r2SCAN run on Zr2GeSiO8 [I-4] finished: ρ_calc = 5.583 g/cm^3, ⟨dNN⟩ = 1.785 Å, unit-cell parameter a = 4.812 Å, unit cell dimension c = 10.56 Å, mean bond length at the Zr site for 8-fold coordination = 2.212 Å
PBE run on BaSrZrSnO6 [Pmm2], periodic 2/2 multilayer finished: ρ_calc = 6.053 g/cm^3, ⟨dNN⟩ = 2.243 Å, unit-cell parameter a = 4.197 Å, b-axis length = 5.897 Å, unit cell dimension c = 11.77 Å, mean bond length at the Ba site for 12-fold coordination = 2.973 Å
PBE run on CuCoNiGe2 [Pm], 2 + 2 superlattice finished: ρ_calc = 8.251 g/cm^3, ⟨dNN⟩ = 2.433 Å, unit-cell parameter a = 5.017 Å, b-axis length = 3.872 Å, unit cell dimension c = 6.763 Å, cell angle beta (conventional cell) = 90.69 degrees
PBE run on Al4P3As [Amm2] finished: ρ_calc = 2.663 g/cm^3, ⟨dNN⟩ = 2.395 Å, unit-cell parameter a = 3.933 Å, b-axis length = 7.865 Å, unit cell dimension c = 11.12 Å, mean bond length at the Al site for 4-fold coordination = 2.408 Å
r2SCAN run on In4Ga2Sb3As3 [Pmn2_1], periodic 2/2 multilayer finished: ρ_calc = 5.526 g/cm^3, ⟨dNN⟩ = 2.617 Å, unit-cell parameter a = 4.374 Å, b-axis length = 8.823 Å, unit cell dimension c = 18.51 Å, mean bond length at the Sb site for 4-fold coordination = 2.766 Å
PBE+D3(BJ) run on TaSnSe2S2 [P2/m], periodic 2/2 multilayer finished: ρ_calc = 6.232 g/cm^3, ⟨dNN⟩ = 2.531 Å, unit-cell parameter a = 6.665 Å, b-axis length = 3.594 Å, unit cell dimension c = 11.61 Å, cell angle beta (conventional cell) = 91.22 degrees
PBE run on Cd2ZnHgS2Se2 [R3m], periodic 2/2 multilayer finished: ρ_calc = 5.568 g/cm^3, ⟨dNN⟩ = 2.526 Å, unit-cell parameter a = 4.214 Å, unit cell dimension c = 82.96 Å, mean bond length at the Hg site for 4-fold coordination = 2.642 Å, mean bond length at the Zn site for 4-fold coordination = 2.499 Å
PBE run on YCu2SiGe [I4mm] finished: ρ_calc = 6.390 g/cm^3, ⟨dNN⟩ = 2.524 Å, unit-cell parameter a = 4.022 Å, unit cell dimension c = 10.18 Å, mean bond length at the Y site for 16-fold coordination = 3.166 Å
PBE+D3(BJ) run on NbWSeSTe2 [P3m1], periodic 2/2 multilayer finished: ρ_calc = 8.133 g/cm^3, ⟨dNN⟩ = 2.589 Å, unit-cell parameter a = 3.422 Å, unit cell dimension c = 25.89 Å, mean bond length at the S site for 3-fold coordination = 2.448 Å, mean bond length at the Se site for 3-fold coordination = 2.562 Å
PBEsol run on GaAlAsP [P-4m2], periodic 4/4 multilayer finished: ρ_calc = 3.909 g/cm^3, ⟨dNN⟩ = 2.405 Å, unit-cell parameter a = 3.936 Å, unit cell dimension c = 22.22 Å, mean bond length at the P site for 4-fold coordination = 2.379 Å, mean bond length at the As site for 4-fold coordination = 2.439 Å
r2SCAN run on Sb [P6/mmm] finished: ρ_calc = 7.046 g/cm^3, ⟨dNN⟩ = 3.079 Å, unit-cell parameter a = 3.281 Å, unit cell dimension c = 3.079 Å, mean bond length at the Sb site for 8-fold coordination = 3.230 Å; vs measured: Sb (R-3m): density 6.69 g/cm³ (300 K)
PBE run on Al2AsP [Pmmn], periodic 4/4 multilayer finished: ρ_calc = 3.800 g/cm^3, ⟨dNN⟩ = 2.545 Å, unit-cell parameter a = 3.638 Å, b-axis length = 5.189 Å, unit cell dimension c = 14.80 Å, mean bond length at the P site for 6-fold coordination = 2.546 Å
PBE run on Hf2CN [P4/mmm], periodic 3/3 multilayer finished: ρ_calc = 13.12 g/cm^3, ⟨dNN⟩ = 2.264 Å, unit-cell parameter a = 3.245 Å, unit cell dimension c = 13.81 Å, mean bond length at the N site for 6-fold coordination = 2.301 Å, mean bond length at the C site for 6-fold coordination = 2.294 Å
PBEsol run on face-centered cubic Ag finished: ρ_calc = 10.77 g/cm^3, unit-cell parameter a = 4.052 Å, mean bond length at the Ag site for 12-fold coordination = 2.865 Å; vs measured: density 10.5 g/cm³ (cubic close-packed), a = 4.06 Å (fcc)
PBEsol run on Sn2S2SeTe [Pm] finished: ρ_calc = 5.484 g/cm^3, ⟨dNN⟩ = 2.670 Å, b-axis length = 3.754 Å, unit cell dimension c = 6.606 Å, cell angle beta (conventional cell) = 90.04 degrees, mean bond length at the Sn site for 6-fold coordination = 2.706 Å
PBEsol run on InGaSb2 [P3m1], periodic 1/1 multilayer finished: ρ_calc = 5.665 g/cm^3, ⟨dNN⟩ = 2.694 Å, unit-cell parameter a = 4.444 Å, unit cell dimension c = 7.337 Å, mean bond length at the Ga site for 4-fold coordination = 2.686 Å, mean bond length at the In site for 4-fold coordination = 2.779 Å
PBEsol run on GaNiZn2Sb2 [P-4m2], periodic 1/1 multilayer finished: ρ_calc = 7.167 g/cm^3, ⟨dNN⟩ = 2.584 Å, unit-cell parameter a = 4.239 Å, unit cell dimension c = 6.483 Å, mean bond length at the Ni site for 8-fold coordination = 2.557 Å, mean bond length at the Ga site for 8-fold coordination = 2.788 Å
PBEsol run on TiTaNbC3 [P3m1] finished: ρ_calc = 9.306 g/cm^3, ⟨dNN⟩ = 2.190 Å, unit-cell parameter a = 3.115 Å, unit cell dimension c = 7.599 Å, mean bond length at the Ti site for 6-fold coordination = 2.178 Å
PBEsol run on Li2SrTaNbO7 [I4mm], periodic 1/1 multilayer finished: ρ_calc = 5.744 g/cm^3, ⟨dNN⟩ = 2.028 Å, unit-cell parameter a = 3.947 Å, unit cell dimension c = 18.09 Å, mean bond length at the Nb site for 6-fold coordination = 1.982 Å, mean bond length at the Ta site for 6-fold coordination = 1.982 Å
PBE run on Pb2Sn2SeSTe2 [Pm], 1 + 1 superlattice finished: ρ_calc = 6.820 g/cm^3, ⟨dNN⟩ = 3.023 Å, unit-cell parameter a = 7.670 Å, b-axis length = 4.424 Å, unit cell dimension c = 7.741 Å, cell angle beta (conventional cell) = 109.3 degrees
PBEsol run on Mg2CdAsP [P-4m2], periodic 2/2 multilayer finished: ρ_calc = 4.360 g/cm^3, ⟨dNN⟩ = 2.643 Å, unit-cell parameter a = 3.836 Å, unit cell dimension c = 13.81 Å, mean bond length at the As site for 7-fold coordination = 2.742 Å, mean bond length at the P site for 7-fold coordination = 2.703 Å
r2SCAN run on MgLaScO4 [P4/nmm], periodic 2/2 multilayer finished: ρ_calc = 5.291 g/cm^3, ⟨dNN⟩ = 2.026 Å, unit-cell parameter a = 3.813 Å, unit cell dimension c = 11.75 Å, mean bond length at the La site for 9-fold coordination = 2.638 Å, mean bond length at the Sc site for 9-fold coordination = 2.495 Å
rev-vdW-DF2 run on Sn2Ge2SSe3 [Pm], periodic 2/2 multilayer finished: ρ_calc = 5.442 g/cm^3, ⟨dNN⟩ = 2.617 Å, unit-cell parameter a = 4.462 Å, b-axis length = 3.980 Å, unit cell dimension c = 11.20 Å, cell angle beta (conventional cell) = 90.19 degrees
PBEsol run on LiGaSe2 [P-3m1] finished: ρ_calc = 5.151 g/cm^3, ⟨dNN⟩ = 2.632 Å, unit-cell parameter a = 3.715 Å, unit cell dimension c = 6.327 Å, mean bond length at the Se site for 6-fold coordination = 2.667 Å; vs measured: LiGaSe2 (Pna21): density 4.24 g/cm³ (single crystal, calculated from X-ray cell)
PBEsol run on In2AlGaN4 [Cm], 1 + 1 superlattice finished: ρ_calc = 6.067 g/cm^3, ⟨dNN⟩ = 1.976 Å, unit-cell parameter a = 12.24 Å, b-axis length = 3.327 Å, unit cell dimension c = 5.810 Å, cell angle beta (conventional cell) = 117.8 degrees
PBEsol run on MnCoPt3Ni3 [Pmmm], periodic 2/2 multilayer finished: ρ_calc = 14.50 g/cm^3, ⟨dNN⟩ = 2.557 Å, unit-cell parameter a = 3.632 Å, b-axis length = 3.712 Å, unit cell dimension c = 14.87 Å, mean bond length at the Mn site for 12-fold coordination = 2.619 Å
PBEsol run on MoO3 [P4/nmm] finished: ρ_calc = 4.271 g/cm^3, ⟨dNN⟩ = 1.800 Å, unit-cell parameter a = 5.260 Å, unit cell dimension c = 4.045 Å, mean bond length at the Mo site for 6-fold coordination = 1.933 Å; vs measured: MoO3 (orthorhombic layer structure, Pbnm, Pnma): density 4.709 g/cm³ (298 K, from lattice parameters)
PBEsol run on AgAu [P4/nmm], 2 + 2 superlattice finished: ρ_calc = 15.08 g/cm^3, ⟨dNN⟩ = 2.862 Å, unit-cell parameter a = 2.862 Å, unit cell dimension c = 8.199 Å, mean bond length at the Au site for 12-fold coordination = 2.880 Å, mean bond length at the Ag site for 12-fold coordination = 2.868 Å
PBE run on FeCo2BSn [P4/mmm] finished: ρ_calc = 8.633 g/cm^3, ⟨dNN⟩ = 2.097 Å, unit-cell parameter a = 3.865 Å, unit cell dimension c = 3.904 Å, mean bond length at the B site for 6-fold coordination = 1.939 Å
PBEsol run on Mn2FeCoPt2Ni2 [P4mm], periodic 2/2 multilayer finished: ρ_calc = 12.20 g/cm^3, ⟨dNN⟩ = 2.517 Å, unit-cell parameter a = 2.666 Å, unit cell dimension c = 28.04 Å, mean bond length at the Fe site for 12-fold coordination = 2.596 Å, mean bond length at the Co site for 12-fold coordination = 2.576 Å
PBEsol run on Al2LaYO6 [R-3], periodic 2/2 multilayer finished: ρ_calc = 5.995 g/cm^3, ⟨dNN⟩ = 1.986 Å, unit-cell parameter a = 5.314 Å, unit cell dimension c = 25.68 Å, mean bond length at the La site for 12-fold coordination = 2.673 Å, mean bond length at the Y site for 12-fold coordination = 2.637 Å
PBEsol run on Mn2Fe2CoNi [P4mm], periodic 2/2 multilayer finished: ρ_calc = 8.398 g/cm^3, ⟨dNN⟩ = 2.413 Å, unit-cell parameter a = 2.780 Å, unit cell dimension c = 17.36 Å, mean bond length at the Co site for 8-fold coordination = 2.419 Å, mean bond length at the Ni site for 8-fold coordination = 2.453 Å